DFT results

1. O-deficient site (V_O) with added H close to the a-HfO₂/a-InGaZn₄O₇ interface, z = 0.6 Å into amorphous InGaZn₄O₇, with z = 0 at interface 1: r2SCAN (remark: one site in one model; the defect moves or rebonds away from this site; a lower state of another sort isn't counted; a lower structure may be missing; the passivant doesn't stay bonded at the defect; binding against interstitial H probably comes from the glass's unlike sites, not an attraction; a nearby site is lower; includes a wider rearrangement of the stack; its depth differs with its charge; not checked against measurements) Eb(H) referenced to H interstitial 5.8 Å inside a-InGaZn₄O₇, bound > 0, EF = midgap of a-InGaZn₄O₇ 1.14 eV